Relaxed structures from a DFT study of interstitial O near the interface of Hf0.5Zr0.5O2/SiO2 on Si(001)

They can include metastable forms and reference structures, such as a clean host or a free molecule. Learned potentials proposed many of the starting structures, and made any amorphous part.

A periodic cell (H8Hf34O261Si244Zr32, charge -1, net moment 1 μB), relaxed in HSE06:
579
Lattice="10.8885 10.8885 0 -10.8885 10.8885 0 1.0861 -0.355 38.0228" pbc="T T T"
O -2.564 8.111 0.227
O -8.033 13.609 0.177
O 2.859 13.611 0.172
O -2.564 18.999 0.229
Si -1.422 9.264 0.27
Si -6.856 14.733 0.303
Si 4.035 14.736 0.297
Si -1.42 20.15 0.27
Si 1.597 1.721 0.431
Si 2.012 7.051 0.384
Si -6.778 9.387 0.441
Si 4.112 9.389 0.443
Si 1.6 12.612 0.428
Si 2.011 17.937 0.378
Si -3.68 6.968 0.505
Si -3.68 17.857 0.509
Si -1.707 3.569 0.63
Si -3.382 12.68 0.589
Si 7.509 12.681 0.586
Si -1.709 14.457 0.631
Si 0.247 8.144 1.554
Si -8.058 10.938 1.636
Si 2.832 10.94 1.635
Si 0.248 19.03 1.553
Si 3.027 5.456 1.729
Si -2.404 10.899 1.724
Si 8.485 10.899 1.722
Si -5.215 13.664 1.675
Si 5.675 13.666 1.67
Si 3.028 16.345 1.725
Si -2.575 5.381 1.813
Si -5.25 8.187 1.756
Si 5.639 8.188 1.76
Si -2.576 16.269 1.814
Si 0.103 2.756 1.867
Si 0.104 13.644 1.864
Si -1.099 6.791 3.003
Si -9.36 9.528 3.007
Si 1.529 9.53 3.006
Si -6.616 12.262 2.991
Si 4.273 12.265 2.989
Si -1.098 17.678 3.004
Si 1.56 4.154 3.077
Si -6.547 6.796 3.133
Si 4.342 6.796 3.135
Si -3.853 9.566 3.055
Si 7.037 9.568 3.055
Si 1.561 15.042 3.074
Si -1.106 1.287 3.201
Si -3.964 4.104 3.167
Si -1.104 12.176 3.2
Si -3.964 14.992 3.169
Si -2.542 2.703 4.443
Si 0.212 5.484 4.447
Si -7.977 8.185 4.392
Si -2.482 8.159 4.377
Si 2.911 8.187 4.392
Si -5.258 10.91 4.392
Si 5.631 10.911 4.39
Si -7.961 13.623 4.386
Si -2.54 13.591 4.444
Si 2.928 13.625 4.384
Si 0.214 16.371 4.446
Si -2.482 19.048 4.377
Si -5.247 5.463 4.543
Si -10.633 10.83 4.502
Si 0.256 10.831 4.502
Si -5.247 16.351 4.545
Si -1.159 4.087 5.776
Si 4.25 4.077 5.809
Si -3.833 6.831 5.808
Si 1.566 6.841 5.785
Si -6.604 9.538 5.766
Si -1.153 9.492 5.801
Si 4.284 9.54 5.765
Si -3.908 12.247 5.785
Si 6.979 12.248 5.785
Si -9.284 12.255 5.792
Si 1.605 12.256 5.791
Si -1.157 14.975 5.777
Si 4.249 14.966 5.809
Si -3.831 17.72 5.808
Si 1.567 17.728 5.785
Si -1.153 20.38 5.801
Si 0.209 2.723 7.133
Si 2.906 5.468 7.138
Si -5.229 8.186 7.141
Si 5.659 8.188 7.139
Si -2.527 10.881 7.118
Si 8.36 10.881 7.116
Si -5.252 13.613 7.145
Si 0.211 13.612 7.136
Si 5.632 13.613 7.145
Si 2.907 16.355 7.141
Si -2.499 5.443 7.168
Si 0.205 8.154 7.17
Si -7.939 10.901 7.164
Si 2.95 10.903 7.163
Si -2.498 16.332 7.168
Si 0.204 19.04 7.17
Si -1.176 1.357 8.475
Si -3.894 4.077 8.5
Si 1.555 4.111 8.49
Si -6.597 6.804 8.493
Si -1.148 6.802 8.539
Si 4.291 6.806 8.489
Si -9.32 9.523 8.501
Si -3.864 9.542 8.505
Si 1.569 9.527 8.501
Si 7.023 9.544 8.503
Si -1.176 12.246 8.477
Si -6.577 12.263 8.527
Si 4.308 12.264 8.529
Si -3.891 14.966 8.501
Si 1.556 14.999 8.494
Si -1.148 17.69 8.541
Si 2.946 2.78 9.836
Si 0.164 10.865 9.831
Si 11.052 10.862 9.828
Si 2.945 13.668 9.844
Si -5.245 5.44 9.864
Si 0.205 5.437 9.888
Si 5.643 5.443 9.86
Si -7.94 8.174 9.86
Si -2.526 8.172 9.882
Si 2.95 8.176 9.857
Si 8.361 8.174 9.878
Si -5.197 10.908 9.872
Si 5.689 10.908 9.872
Si -2.542 13.592 9.858
Si 8.343 13.589 9.855
Si 0.204 16.323 9.892
Si 1.556 1.372 11.069
Si 1.55 12.266 11.08
Si -1.21 4.079 11.195
Si -3.905 6.809 11.222
Si 1.581 6.819 11.215
Si 6.98 6.815 11.217
Si -6.536 9.527 11.197
Si 4.352 9.527 11.198
Si -1.209 14.968 11.205
Si 1.581 17.703 11.22
Si 4.307 4.103 11.266
Si -1.187 9.536 11.265
Si 9.701 9.534 11.265
Si -3.865 12.244 11.289
Si 7.024 12.24 11.289
Si 4.31 14.99 11.275
Si 0.165 2.645 12.427
Si -7.927 10.965 12.397
Si 2.959 10.965 12.397
Si 0.164 13.537 12.45
Si -2.557 5.455 12.577
Si 2.96 5.516 12.603
Si -5.209 8.175 12.633
Si 0.217 8.171 12.577
Si 5.678 8.177 12.637
Si -2.565 16.351 12.572
Si 2.959 16.4 12.611
Si 0.212 19.055 12.577
Si -2.559 10.848 12.7
Si 8.324 10.839 12.701
Si -5.222 13.618 12.65
Si 5.674 13.614 12.658
Si 1.523 4.038 13.691
Si -9.225 9.595 13.739
Si 1.657 9.607 13.746
Si 1.529 14.927 13.718
Si -1.16 6.812 13.925
Si -6.616 12.197 13.917
Si -1.122 12.211 13.946
Si 4.275 12.191 13.915
Si 9.781 12.201 13.924
Si -1.17 17.701 13.926
Si -6.638 6.919 14.049
Si 4.243 6.924 14.048
Si -3.902 15.019 14.017
Si 7.007 15.003 14.031
Si -3.886 9.475 14.148
Si 7.005 9.466 14.162
Si 2.612 2.513 15.049
Si 0.043 5.173 15.058
Si 2.632 13.399 15.066
Si 0.025 16.061 15.06
Si 0.557 0.172 15.159
Si -2.165 2.956 15.189
Si -7.608 8.777 15.214
Si 3.272 8.78 15.217
Si -5.792 10.403 15.222
Si 5.095 10.399 15.225
Si 0.555 11.077 15.169
Si -2.212 13.857 15.191
Si -5.037 5.767 15.319
Si 5.829 5.766 15.328
Si -2.644 7.844 15.465
Si 8.242 7.825 15.488
O 1.556 1.388 15.578
O 1.563 12.285 15.594
O -1.082 14.972 15.632
O -1.052 4.078 15.653
O -3.822 6.763 15.755
O 7.052 6.753 15.765
H 0.832 5.796 16.141
H 0.798 16.691 16.15
O 3.028 3.331 16.381
O 3.101 14.184 16.404
O -2.821 13.123 16.511
O 8.185 13.074 16.524
O 0.324 10.257 16.569
H -5.514 10.833 16.622
H 5.369 10.836 16.623
O 0.325 21.134 16.562
O 5.076 5.42 16.721
O 2.498 8.67 16.687
O 5.123 16.311 16.731
O 2.507 19.555 16.683
O -1.974 8.102 16.947
O -1.972 18.95 16.97
Si 1.296 9.375 17.545
Si 1.296 20.25 17.538
Si 2.577 3.38 17.934
Si 2.617 14.267 17.948
O 6.499 14.463 17.879
O -4.378 14.573 17.948
O -0.85 5.932 17.981
Si 7.87 13.617 18.018
Si -3.03 13.679 18.03
O 1.117 14.898 18.032
O -0.823 16.796 18.024
O 1.058 3.989 18.06
Si 5.332 15.547 18.132
Si 5.283 4.725 18.168
Si -1.094 7.519 18.195
O 0.344 8.255 18.213
Si -1.081 18.38 18.222
O 0.356 19.125 18.205
O -1.554 14.292 18.372
O -1.659 3.494 18.492
O -8.249 12.777 18.525
O 3.804 4.191 18.613
Si -0.384 4.514 18.637
O 2.668 12.79 18.574
O 3.854 15.085 18.63
Si -0.346 15.36 18.636
O -8.922 10.258 18.704
O 1.971 10.271 18.706
O 7.453 12.423 18.993
O -3.451 12.479 19.008
O -4.938 5.582 19.306
O 5.754 5.7 19.345
Si -8.823 11.657 19.519
Si 2.066 11.66 19.543
O -1.862 7.762 19.628
O -1.824 18.661 19.656
O 0.568 1.272 19.908
O 0.566 12.158 19.919
O -4.247 10.137 19.989
O 6.672 10.1 19.992
O -2.905 15.654 20.141
O -0.164 4.767 20.207
O -0.107 15.533 20.209
Si -3.367 11.49 20.271
Si 7.533 11.457 20.277
O -1.774 11.17 20.43
O 9.129 11.172 20.454
Si -4.502 5.236 20.83
Si -4.383 16.105 20.766
O -7.938 11.517 20.855
O 2.94 11.5 20.883
Si -0.498 1.05 21.075
O -3.056 4.593 21.105
Si -0.518 11.936 21.07
Si -1.669 8.022 21.225
Hf 6.044 8.798 21.322
Hf -4.878 8.85 21.327
Si -1.653 18.908 21.259
O -5.561 15.094 21.4
O -4.513 6.712 21.516
O 6.431 6.714 21.484
O 5.297 15.092 21.475
O -0.477 8.962 21.574
O -0.477 19.874 21.606
O 3.282 5.783 21.734
O -3.799 12.127 21.681
O 7.082 12.125 21.666
O 3.276 16.688 21.715
Zr -1.153 4.501 21.831
Zr -1.211 15.391 21.79
O -0.85 2.442 21.898
O -6.72 8.273 21.919
O -0.892 13.311 21.906
O 4.192 8.253 21.986
O -3.008 8.612 22.032
O -1.547 6.624 22.091
O 7.898 8.611 22.054
O -3.241 15.536 22.093
O -1.493 17.505 22.114
O 2.921 3.187 22.195
Si 3.976 4.401 22.218
O 1.591 7.723 22.188
O 2.876 14.073 22.198
Si 3.907 15.293 22.239
O 1.58 18.617 22.197
O 0.148 0.316 22.368
Si 3.048 7.203 22.438
O 0.117 11.182 22.361
Si 3.045 18.115 22.419
O -5.445 10.292 22.623
O 5.458 10.268 22.615
Hf -7.726 11.981 22.766
Hf 3.15 11.959 22.797
Zr 0.715 9.255 23.14
O 0.411 4.817 23.166
O 0.36 15.67 23.166
Zr 0.719 20.157 23.155
O -8.273 10.021 23.297
O 2.603 10 23.305
Zr -3.313 17.412 23.314
Zr -3.296 6.671 23.36
Hf -4.283 11.773 23.577
Hf 6.594 11.759 23.559
O -5.987 12.833 23.616
O 4.901 12.835 23.596
O 1.612 1.87 23.725
O 1.594 12.739 23.728
O 3.9 4.616 23.893
O -4.41 5.053 23.87
O 3.853 15.517 23.893
Hf -0.434 1.595 23.969
O -2.022 4.902 23.962
Hf -0.45 12.469 23.959
O 8.424 12.896 24.033
O 3.337 7.22 24.113
O -4.997 7.641 24.095
O 5.88 7.587 24.095
Zr 4.474 9.194 24.147
O -2.466 12.85 24.078
O -4.433 15.898 24.072
O 3.365 18.134 24.09
Hf 1.887 3.873 24.187
Zr -6.438 9.243 24.181
Hf 1.837 14.75 24.194
O -1.99 15.748 24.161
O 0.581 7.863 24.703
O 0.597 18.78 24.715
Zr -0.45 6.049 24.767
O -2.16 7.473 24.828
O -0.232 10.674 24.793
O 10.659 10.69 24.794
Zr -0.464 16.954 24.77
O -2.188 18.313 24.824
O -4.636 10.186 24.946
O 6.243 10.18 24.94
Hf 5.045 16.845 25.037
Hf 5.036 5.968 25.104
O -7.163 11.227 25.146
O 3.709 11.253 25.122
Zr -3.349 14.511 25.134
Zr 7.516 14.53 25.063
O 0.133 3.103 25.288
O 0.138 13.959 25.306
O 1.396 5.511 25.475
O 1.398 16.407 25.463
O -4.315 12.591 25.588
O 6.581 12.603 25.555
Zr -6.346 13.125 25.763
Zr 4.538 13.112 25.756
O 2.707 3.047 25.926
O 2.712 13.931 25.93
O 5.596 14.94 25.979
Hf 2.141 7.351 26.067
O -7.181 8.795 26.087
O 3.704 8.792 26.067
O -5.315 14.918 26.125
Hf 2.151 18.239 26.061
O -4.182 6.304 26.381
O 6.665 6.332 26.467
O -1.084 6.03 26.649
O 3.727 6.073 26.606
O -2.252 9.785 26.58
O 8.642 9.771 26.567
O 3.763 16.958 26.566
O -1.059 16.943 26.677
Hf -2.576 7.608 26.833
Hf 8.312 7.586 26.817
Hf -0.341 10.479 26.832
Hf 10.546 10.472 26.835
Zr -4.039 10.674 26.816
Zr 6.855 10.665 26.798
O 1.479 0.815 26.934
O 1.275 9.151 26.932
O 1.478 11.694 26.94
O 1.279 20.043 26.939
O -2.893 3.772 26.963
Zr -7.851 10.504 26.977
Zr 3.042 10.495 26.955
O -2.892 14.671 27.034
O -0.936 1.501 27.114
O -0.941 12.387 27.136
Hf 0.94 2.755 27.188
Hf 0.938 13.632 27.197
O -6.19 11.848 27.419
O 4.715 11.815 27.396
O -4.347 8.835 27.631
O 6.525 8.862 27.639
Zr -4.382 4.948 27.943
Zr -4.396 15.84 28.006
O 1.857 6.89 28.111
O -0.925 7.947 28.1
O 1.892 17.782 28.102
O -0.926 18.848 28.124
O 7.28 12.058 28.23
O -0.489 3.948 28.256
O -3.609 12.058 28.25
O -0.48 14.833 28.274
O 2.255 3.787 28.383
O 2.259 14.67 28.384
Hf -1.995 13.422 28.482
Hf 8.885 13.421 28.451
O 4.921 14.58 28.517
Zr 3.349 5.51 28.582
O -2.848 6.188 28.598
Zr 3.359 16.385 28.551
O -2.845 17.075 28.629
O -5.994 14.617 28.653
Hf -0.913 5.894 28.804
Hf -0.916 16.783 28.813
O -5.679 6.429 28.911
O 5.188 6.453 28.948
O 2.788 9.715 28.946
O -0.266 10.355 28.936
O 10.628 10.367 28.931
Zr 0.823 8.543 29.049
O -8.112 9.717 28.959
Zr 0.819 19.427 29.049
Zr -5.282 12.803 29.283
Zr 5.608 12.792 29.259
O 0.92 1.896 29.457
Hf -5.103 8.356 29.459
Hf 5.78 8.376 29.464
O 0.913 12.777 29.457
O -3.585 14.357 29.514
O 7.304 14.374 29.476
O -5.484 10.475 29.703
O 5.405 10.504 29.723
O -7.147 12.401 29.99
O 3.737 12.415 29.963
O 0.166 6.971 30.201
O 0.191 17.843 30.203
Hf 2.369 2.987 30.274
O 9.252 12.774 30.339
Hf 2.36 13.873 30.275
O -1.63 12.767 30.369
O 2.897 16.005 30.442
O 2.845 5.132 30.459
O -3.503 8.229 30.466
O 7.382 8.24 30.465
Hf -7.275 10.373 30.596
Hf 3.605 10.385 30.592
Zr 0.001 11.391 30.664
Zr 10.892 11.398 30.658
O -1.323 4.659 30.833
O -1.334 15.548 30.847
O -6.452 8.492 30.985
O 4.431 8.514 30.992
O 0.918 9.378 30.97
O 0.897 20.267 30.97
O 5.854 13.409 31.33
O -5.023 13.379 31.359
Zr -2.959 14.143 31.504
Zr 7.928 14.15 31.476
O 1.973 0.857 31.695
O 1.979 11.757 31.689
O 1.072 14.59 31.745
O 1.075 3.682 31.755
Si -0.289 4.502 32.05
Si -3.161 8.435 32.026
Si 7.725 8.437 32.025
O 3.533 3.411 32.131
O 3.519 14.289 32.14
Si -0.294 15.398 32.057
O -3.792 4.959 32.175
Hf 0.285 7.876 32.216
O -3.802 15.842 32.188
Hf 0.282 18.765 32.216
O -1.702 7.88 32.289
O 2.414 18.119 32.345
O -1.704 18.768 32.284
O 2.411 7.231 32.351
O -3.406 9.981 32.406
O 7.482 9.983 32.407
O -0.989 11.008 32.386
O 9.893 11.028 32.377
Zr 2.525 16.089 32.544
Zr 2.524 5.199 32.556
Si -6.052 13.503 32.612
Si 4.839 13.507 32.599
O 0.358 5.826 32.695
O 7.822 12.626 32.725
O 0.355 16.718 32.707
O -7.647 9.857 32.787
O 3.23 9.863 32.791
O -3.051 12.618 32.752
O -4.356 7.621 32.861
O 6.531 7.622 32.859
Hf -6.808 7.972 33.035
Hf 4.074 7.98 33.038
Si -2.459 11.152 33.028
Si 8.422 11.165 33.016
O -6.632 12.038 33.015
O 4.271 12.034 32.994
O 4.762 16.867 33.048
O 4.756 5.985 33.054
Si -8.13 11.375 33.084
Si 2.765 11.384 33.08
O -1.086 3.609 33.181
Si -4.482 5.971 33.191
Si 6.4 5.975 33.196
O -1.083 14.496 33.188
O 5.434 14.222 33.942
O 0.312 8.718 34.021
O -5.46 14.222 33.953
O 0.31 19.61 34.02
O 1.933 0.786 34.407
O 1.938 11.69 34.398
O 2.448 5.244 34.516
O 2.457 16.13 34.505
O -3.676 5.858 34.605
O 8.269 10.981 34.64
O -3.682 16.753 34.611
O -2.617 10.964 34.651
Si -0.88 3.45 34.831
Si -0.881 14.337 34.839
O 3.435 7.657 34.909
O 3.439 18.541 34.905
O 0.639 2.889 35.193
O 0.641 13.785 35.199
O 3.494 2.537 35.446
O -1.236 4.918 35.397
O -1.608 7.47 35.351
O -2.066 13.398 35.366
O 3.498 13.434 35.44
O 8.816 13.409 35.361
O -1.246 15.803 35.403
O -1.607 18.356 35.352
Si 1.968 1.948 35.543
Si 2.467 6.499 35.533
Si -0.118 8.152 35.454
Si 1.972 12.846 35.541
Si -5.77 13.69 35.473
Si 5.121 13.697 35.465
Si 2.47 17.382 35.525
Si -0.116 19.037 35.452
Si -2.383 6.068 35.573
O -4.671 12.478 35.613
O 6.217 12.484 35.612
Si -2.388 16.959 35.577
Si -3.061 12.145 35.657
Si 7.826 12.154 35.653
O 0.962 7.015 35.841
O 0.964 17.898 35.829
O -0.081 9.232 36.702
O -5.448 14.686 36.727
O 5.442 14.693 36.721
O -0.076 20.114 36.702
O 1.883 1.252 37.006
O 2.894 5.922 36.995
O 1.889 12.143 37.001
O 2.893 16.808 36.989
O -3.011 6.007 37.071
O -3.015 16.899 37.075
O -2.736 11.692 37.164
O 8.157 11.696 37.158
H -0.14 3.64 37.324
H -5.046 9.607 37.255
H 5.845 9.606 37.256
H -0.144 14.528 37.325
O -6.778 7.905 37.994
O 4.111 7.906 37.999
